{"formula": "rubidium gadolinium telluride RbGdTe2", "sg": "R-3m, #166", "xc": "PBEsol", "shear modulus (Hill average) [GPa]": 16.70, "Young's modulus (Hill average) [GPa]": 41.86, "elastic constant C11 [GPa]": 51.79, "elastic constant C12 [GPa]": 14.06, "elastic constant C13 [GPa]": 18.67, "elastic constant C33 [GPa]": 48.37}
{"formula": "SnPb7Se4Te4", "sg": "Pm", "case": "-0.8% biaxial strain in the (010) plane", "xc": "r2SCAN+rVV10", "lattice constant a [Å]": 8.851, "lattice constant b [Å]": 4.480, "lattice constant c [Å]": 13.26, "density [g/cm³]": 8.007, "mean distance to the nearest neighbour [Å]": 3.079, "shortest distance from Sn to its first shell of neighbours [Å]": 2.980}
{"formula": "ordered Sn0.5Ge1.5C3", "sg": "Imm2, #44", "xc": "GFN1-xTB (tight binding)", "density of states within about 0.2 eV of the Fermi level [states/eV per atom]": 0.145}
{"formula": "RuAl2 intermetallic", "sg": "Fddd, #70", "case": "(001) plane strained biaxially by -1%", "xc": "HSE06", "calculated smallest direct gap [eV]": 1.766, "energy relative to the unstrained cell [meV/atom]": 3.419, "mean in-plane stress, positive in tension [GPa]": -4.111}
{"formula": "HfMoSe3Te", "sg": "Pm", "xc": "rVV10", "formation energy [eV per atom]": -0.65}
{"formula": "CGe13Si2", "sg": "P3m1, #156", "xc": "TASK", "density of states within about 0.4 eV of the Fermi level [states/eV per atom]": 0.042}
{"formula": "Pb2TeS", "sg": "P4/mmm", "xc": "PET-OMat-S (machine-learned potential)", "remark": "without LO-TO splitting", "highest zone-center phonon [cm⁻¹]": 81}
{"formula": "Sc3IrCu2Al3 intermetallic", "sg": "P-62m, #189", "xc": "r²SCAN", "calculated band gap [eV]": 0.00}
{"formula": "Ag7Cu intermetallic", "sg": "Fm-3m, #225", "xc": "LDA", "formation energy [eV per atom]": 0.05}
{"formula": "Fe2Pt3Pd2 intermetallic", "sg": "C2/m, #12", "case": "up-up-down spin configuration", "xc": "HSE06", "magnetic moment [μB per atom]": 0.41}
{"formula": "TaW7 intermetallic", "sg": "P4/mmm, #123", "xc": "PET-MAD-S 1.6 (machine-learned potential)", "lowest optical phonon at the zone centre (negative if imaginary) [cm⁻¹]": 119.4}
{"formula": "SrTlO6Br", "sg": "P312", "xc": "PBEsol", "remark": "doubtful: two programs disagree under PBEsol", "hole mass (harmonic mean over directions) [m_e]": 5.449}
{"formula": "Ca2Zn3S3Te2", "sg": "R3m, #160", "xc": "MACE-MPA-0 (machine-learned potential)", "formation energy [eV per atom]": -1.06}
{"formula": "zirconium tantalum nitride ZrTaN2", "sg": "Pmma, #51", "xc": "PET-OMAD-S (machine-learned potential)", "shear modulus (Hill average) [GPa]": 156.6, "Young's modulus (Hill average) [GPa]": 394.6, "Poisson's ratio (Hill average)": 0.260, "longitudinal speed of sound in a polycrystal [km/s]": 6.529, "transverse speed of sound in a polycrystal [km/s]": 3.720, "elastic Debye temperature [K]": 553.3}
{"formula": "Ga2BPAs2", "sg": "Imm2, #44", "xc": "PET-OMAD-S (machine-learned potential)", "shear modulus (Hill average) [GPa]": 53.98, "Young's modulus (Hill average) [GPa]": 134.0, "Poisson's ratio (Hill average)": 0.242, "Vickers hardness (empirical estimate) [GPa]": 8.150, "longitudinal speed of sound in a polycrystal [km/s]": 5.630, "transverse speed of sound in a polycrystal [km/s]": 3.286}
{"formula": "BeZn2Se2Te", "sg": "P3m1", "xc": "GLLB-SC", "electron effective mass [electron masses]": 0.15}
{"formula": "ordered BiYTe1.5S1.5", "sg": "Pm, #6", "xc": "rVV10", "formation energy [eV per atom]": -1.02}
{"formula": "Cu4HF3", "sg": "Pm-3m, #221", "xc": "PET-MAD-S 1.6 (machine-learned potential)", "lowest optical phonon at the zone centre (negative if imaginary) [cm⁻¹]": -367.4}
{"formula": "Ba2SrSb2", "sg": "P-3m1", "xc": "r²SCAN", "remark": "without LO-TO splitting", "highest zone-center phonon [cm⁻¹]": 119}
{"formula": "ordered Ga0.5Al0.5P0.625As0.375", "sg": "Pmm2, #25", "xc": "r²SCAN", "longest distance from As to its first shell of neighbours [Å]": 2.441}
{"formula": "C4H10Br2CuN10", "sg": "P-1", "case": "at 4 GPa", "xc": "LDA", "remark": "doubtful", "hole mass (harmonic mean over directions) [m_e]": 4.563}
{"formula": "C4H14I2CoN2O6", "sg": "P21/c", "xc": "PET-OMat-S (machine-learned potential)", "volume [Å³ per atom]": 12.9}
{"formula": "Sn3Se2Te", "sg": "Cmc21", "xc": "r2SCAN+rVV10", "formation energy [eV per atom]": -0.27}
{"formula": "Ni2AgS4", "sg": "P2/m", "xc": "mTASK", "density of states within about 0.4 eV of the Fermi level [states/eV per atom]": 0.259}
{"formula": "Mg2CaBN3", "sg": "P63/mmc", "xc": "PET-OMAD-S (machine-learned potential)", "shear modulus (Hill average) [GPa]": 22.54, "Young's modulus (Hill average) [GPa]": 62.19, "elastic constant C11 [GPa]": 116.7, "elastic constant C12 [GPa]": 85.47, "elastic constant C13 [GPa]": 35.01, "elastic constant C33 [GPa]": 241.7}
{"formula": "MnPd2Sb", "sg": "Fm-3m", "case": "on the lattice of MnNi2Sb", "xc": "WC", "magnetic moment [μB per atom]": 0.97, "experiment": "unstrained MnPd2Sb (L2_1 Heusler, Fm-3m): saturation moment per atom 1.1 μB"}
{"formula": "gold germanide Au4Ge", "sg": "I-42m, #121", "xc": "PBEsol", "density of states within about 0.2 eV of the Fermi level [states/eV per atom]": 0.126}
{"formula": "monoclinic GdNbO4", "xc": "DD-PBE0", "largest spin moment on one atom [μB]": 6.832}
{"formula": "inverse Heusler Mn2CoGe", "case": "under uniaxial strain of +2.4% in the [110] direction", "xc": "r²SCAN", "density of states within about 0.2 eV of the Fermi level [states/eV per atom]": 0.781, "mean Fermi velocity [10⁵ m/s]": 3.108, "spin polarisation near the Fermi level [%]": -36.11, "largest spin moment on one atom [μB]": 3.090}
{"formula": "HfTiNbSn intermetallic", "sg": "P4mm, #99", "case": "(001) plane strained biaxially by +0.8%", "xc": "HSE06", "volume [Å³ per atom]": 19.6}
{"formula": "lanthanum manganese oxide La3Mn2O7", "sg": "I4/mmm, #139", "xc": "CHGNet 0.3.0 (machine-learned potential)", "volume [Å³ per atom]": 13.7}
{"formula": "GeH2Br2", "sg": "C2/c", "xc": "G0W0+BSE", "binding energy of the lowest direct exciton [eV]": 1.440, "energy of the lowest bright exciton [eV]": 5.965, "refractive index at 589 nm with excitons": 1.832}